Simulation summary

## amorphous InGaZnO4 with a low mass density of 5.53 g cm⁻³, O atom (bonded to 4 In at 2.13 to 2.43 Å), quenched structure 3, no defects
r²SCAN results
remark: such values missed their lab check; a learned potential made the glass
oxygen-17 quadrupolar coupling C_Q: 3.34 MHz
η (EFG): 0.65

## amorphous SiO2 with a surface OH density of 4.1 nm⁻², C atom (in C8H20HfN2; bonded to 2 H, N and C; one of 4 alike) of the adsorbed product of the step O-H* + O-Hf(NEt2)3* → (O)2Hf(NEt2)2* + HNEt2 (earlier: Hf(NEt2)4 binds at O-H and loses NEt2 as HNEt2), at a coverage of 0.69/nm²
r2SCAN ΔSCF on r2SCAN+rVV10 geometries results
remark: its lab check passed, but had no case like this; one small patch, and a learned potential made the glass; the surface is metastable, as it has a lower form; the product may have lower forms
BE(C 1s) relative to E_vac of the surface prior to adsorption (single-line experimental calibration): 290.58 eV

## a-InGaZnO (In:Ga:Zn = 5:1:3) with one O atom replaced by N, charge -1, as a nitride ion, with N bonded to Zn at 1.94 Å, Zn at 1.99 Å, In at 2.06 Å, In at 2.13 Å
r²SCAN results
remark: a learned potential made the glass
highest local vibrational mode frequency of the defect (harmonic, frozen host): 663 cm^-1
Bader charge of that N: -1.48 e

## ZnS (No. 216), coherent (111) twin boundary, rotational twin, in-plane biaxial tension, ε = +2%, periodic array with 34 Å spacing
r²SCAN results
remark: not checked against measurements; a shift away from the gap comes only from the repetition
computed narrowing of the energy gap Eg: -0.015 eV
VBM shift relative to the perfect crystal: -0.005 eV
E_CBM − E_CBM(perfect crystal): 0.010 eV